Simulation summary

HT-PtTiGe, element: Pt by a learned potential, harmonic, on a structure that the potential relaxed and DFT didn't -> lowest optical phonon at Γ (negative if imaginary) by a learned potential 64 cm⁻¹, highest phonon at Γ without the LO shift by a learned potential 308 cm⁻¹, lowest phonon among the waves that double the cell (negative if imaginary) by a learned potential 50 cm⁻¹, most imaginary phonon (negative, or 0 if there is none) by a learned potential 0 cm⁻¹, top of the phonon spectrum by a learned potential 308 cm⁻¹, mean phonon frequency by a learned potential 182 cm⁻¹
HfCa6S8 [Fm-3m, no. 225] by Boltzmann equation in r²SCAN -> share of the lattice thermal conductivity that is tunnelling between modes at 300 K by the Boltzmann equation in r2SCAN 6.39 %, ratio of the best direction's lattice thermal conductivity to the worst's at 300 K by the Boltzmann equation in r2SCAN 1.00, lattice thermal conductivity in its worst direction at 300 K by the Boltzmann equation in r2SCAN 5.45 W/(m K), mean width of the phonons, as a share of their frequency, at 300 K by the Boltzmann equation in r2SCAN 0.97 %, mean lattice thermal conductivity in r2SCAN at 300 K 5.4 W/(m K)